Computed values

Calculations on a 2D form of Sb2SeTe2 (two monolayers in the same orientation, tellurium above antimony) with PBE+D3(BJ) yield a binding energy of the two layers of 0.374 J/m².
With DFT-LDA, we obtain for a sheet of WSSe (two layers, parallel, S over Se) a binding energy of the two layers of 0.081 J/m².
With PBE+D3(BJ), we obtain for a sheet of BiSbSTe2 (two layers, parallel, Te over Sb) a binding energy of the two layers of 0.352 J/m².
Calculations on a sheet of PtTe2 (two layers, turned 180°, Te over Pt) with PBE+D3(BJ) yield a binding energy of the two layers of 0.633 J/m².
With PBE+D3(BJ), we obtain for a sheet of Sc2SeTe2 (two layers, turned 180°, Te over Se) a binding energy of the two layers of 0.270 J/m².
With PBE+D3(BJ), we obtain for a 2D form of ScSbSe2Te (two monolayers in the same orientation, tellurium above antimony) a binding energy of the two layers of 0.384 J/m².
With PET-OMat-S+D3(BJ) (machine-learned potential), we obtain for a sheet of ZrAsBr (two layers, turned 180°, As over Br) a binding energy of the two layers of 0.273 J/m².
With PBE+D3(BJ), we obtain for a 2D form of InGaSeTe (two monolayers in the same orientation, selenium above tellurium) a binding energy of the two layers of 0.189 J/m².
Calculations on a sheet of Sb2Se2Te (two layers, parallel, Se over Te) with PBE+D3(BJ) yield a binding energy of the two layers of 0.247 J/m².
With PBE+D3(BJ), we obtain for a 2D form of SnS2 (two monolayers in the same orientation, sulfur above tin) a binding energy of the two layers of 0.284 J/m².
With SevenNet-l3i5+D3(BJ) (machine-learned potential), we obtain for a 2D form of BiSbSeTe2 (parallel-stacked bilayer, Te on top of Te) a binding energy of the two layers of 0.211 J/m².
Calculations on a 2D form of SnSiCS (two monolayers stacked with a 180° twist, tin above tin) with MACE-MPA-0+D3(BJ) (machine-learned potential) yield a binding energy of the two layers of 0.241 J/m².
With DFT-LDA, we obtain for a 2D form of CdI2 (bilayer, 180° twist, I above subsurface I) a binding energy of the two layers of 0.155 J/m².
Calculations on a 2D form of PtS2 (bilayer, 180° twist, S above subsurface S) with PBE+D3(BJ) yield a binding energy of the two layers of 0.463 J/m².
Calculations on a 2D form of InGaS2 (bilayer, one layer rotated by 180°, S directly above Ga) with PBE+D3(BJ) yield a binding energy of the two layers of 0.285 J/m².
With MACE-MPA-0+D3(BJ) (machine-learned potential), we obtain for a 2D form of PtO2 (parallel-stacked bilayer, O on top of O) a binding energy of the two layers of 0.437 J/m².